First-principles data

α-cristobalite SiO2(101) with 4.9 single silanols per nm², reaction Sn-O-H* + Sn(NMe2)4 → Sn-O-Sn(NMe2)3* + HNMe2 (next cycle's ligand exchange; following O-H* + SnCl4 → O-SnCl3* + HCl and then O-SnCl3* + H2O → O-SnCl2(OH)* + HCl and then O-SnCl2(OH)* + H2O → O-SnCl(OH)2* + HCl and then O-SnCl(OH)2* + H2O → O-Sn(OH)3* + HCl; the grafted Sn is bonded to one O and one OH of the surface), 1.63 nm² cell
functional: transition-state theory on HSE06-D3(BJ)//r²SCAN+rVV10
remark: r2SCAN+rVV10 missed its lab check on barriers; a barrierless path may exist; the products lie above the transition state; the starting surface has a lower form
log10 of the rate constant of crossing the barrier in s⁻¹ (from the adsorbed state, 100 °C): 11.2
log10 of the rate constant of crossing the barrier in s⁻¹ (from the adsorbed state, 200 °C): 11.7
log10 of the rate constant of crossing the barrier in s⁻¹ (from the adsorbed state, 300 °C): 12.0
log10 of the rate constant of crossing the barrier in s⁻¹ (from the adsorbed state, 400 °C): 12.2

monoclinic HfO₂ (#14), La_Hf–Lu_Hf complex, charge -1, spin 1/2, about C1 symmetry, nucleus: O with 3 Hf at 2.13 to 2.21 Å and 1 La at 2.43 Å, 4.45 Å from the atom with the most spin
functional: r²SCAN on HSE06 geometries
remark: this charge is never the stable one
quadrupole coupling eQVzz/h of ¹⁷O: 0.86 MHz
net spin on the atom (in its Voronoi cell): 0.017 electrons